According to harmonic transition-state theory on RPBE//rev-vdW-DF2, the decomposition of surface-bound C2H5 to surface-bound CH3CH and hydrogen adatom on Mo(110) has a log10 of the forward rate constant in s⁻¹ at 200 °C of 8.0, a log10 of the forward rate constant in s⁻¹ at 300 °C of 9.0, a log10 of the forward rate constant in s⁻¹ at 400 °C of 9.6 and a lg(k_rev/s⁻¹) at 300 °C, site-normalised, unit coverages of 5.3. At the harmonic transition-state theory on optB88-vdW//rev-vdW-DF2 level, Zn(C2H5)F* dissociation into ZnF* and C2H5* on Ru(0001) (remark: the same calculation in rev-vdW-DF2 missed its lab check on barriers; the saddle is mainly another motion than the bond's breaking) shows a log10 of the forward rate constant in s⁻¹ at 200 °C of 10.1, a log10 of the forward rate constant in s⁻¹ at 300 °C of 10.4, a log10 of the forward rate constant in s⁻¹ at 400 °C of 10.7, a lg(k_rev/s⁻¹) at 300 °C, site-normalised, unit coverages of 6.4 and a log10 of the fraction of gas-phase collisions with the surface that lead to reaction at 300 °C of 0.0.